Calculations on Cu3AsS4 (Pm, no. 6) with HSEsol yield a calculated bandgap energy of 0.00 eV. Experimentally, Cu3AsS4 (enargite, Pmn21) has a band gap of 1.28 eV.
Calculations on As2SSe2 (R-3m, no. 166) (under uniaxial strain of +2.4% in the [11-20] direction) with LAK yield a calculated bandgap energy of 0.68 eV. In experiments on unstrained As2SSe2 (amorphous), the optical gap is 1.62 eV (298 K, glass; edge at 15% transmission, 0.178 cm thick (absorption about 8 cm-1), optical transmission).
With DFT (PBEsol), we obtain for YZnSn (P63/mmc, no. 194) (under biaxial strain of +1% in the (0001) plane, other dimensions fixed) a calculated bandgap energy of 0.00 eV.
Calculations on tin monotelluride (P63/mmc, no. 194) with DFT (PBEsol) yield a calculated bandgap energy of 0.00 eV. As measured, SnTe (NaCl type, Fm-3m) has a band gap of 0.18 eV (at L).
Calculations on a 2D form of hafnium dioxide with HSE06@PBE yield a calculated bandgap energy of 6.82 eV.
Calculations on YCrPd6 (P4/mmm) with hybrid DFT (HSE06) (remark: not the ground state) yield a calculated bandgap energy of 0.00 eV.
Calculations on SrAgSn (P-6m2, no. 187) with rMS-RPBEl yield a calculated bandgap energy of 0.00 eV.
With BEEF-vdW, we obtain for Mg2AgAlTe4 (I-42m) a calculated bandgap energy of 1.71 eV.
Calculations on Sn2TiSe5S (Cm, no. 8) with HSEsol yield a calculated bandgap energy of 0.46 eV.
With GAM, we obtain for Mo3Ni2AgAl15 (Cm, no. 8) a calculated bandgap energy of 0.00 eV.
Calculations on LuIrFeB2 (I-4m2, no. 119) with hybrid DFT (HSE06) yield a calculated bandgap energy of 0.00 eV.
Calculations on Rb2MnFeC6N6 (Fm-3m, no. 225) (with the lattice vectors of Cs2MnFeC6N6) with hybrid DFT (HSE06) (remark: doubtful: a control may not isolate what it is meant to, or may not be quite as described) yield a calculated bandgap energy of 1.96 eV.
Calculations on ScAgZrSe4 (Imma, no. 74) with hybrid DFT (HSE06) yield a calculated bandgap energy of 0.97 eV.
Calculations on Mg2Cd3SSe4 (Imm2) with hybrid DFT (HSE06) yield a calculated bandgap energy of 2.38 eV.
With DFT (PBEsol), we obtain for FeCl2F6 (R-3, no. 148) (at a pressure of 1.5 GPa) a calculated bandgap energy of 0.00 eV.
With optPBE-vdW, we obtain for Ni3CoPt4 (C2/m, no. 12) a calculated bandgap energy of 0.00 eV.